| Compound | Case | Theory | Remark | log10 of the Pt(111)/HfO2 uptake rate ratio at 150 °C | log10 of the Pt(111)/HfO2 uptake rate ratio at 250 °C | log10 of the Pt(111)/HfO2 uptake rate ratio at 350 °C |
|---|---|---|---|---|---|---|
| pair of bare Pt(111) and, as its reference, amorphous HfO2 with 6.7 OH/nm² | initial uptake of tetrakis(tert-butoxo)hafnium with no inhibitor, partial pressure of the precursor: 10 Pa | transition-state theory on optB88-vdW//r2SCAN+rVV10 (no better than guessing on published processes) | r2SCAN+rVV10 missed its lab check on sticking probabilities; first steps on ideal surfaces, not a film's selectivity; one patch of a glass that a learned potential made; this approach missed its lab check on selectivity; uptake on Pt(111) may be too high | 0.0 | 0.0 | 0.0 |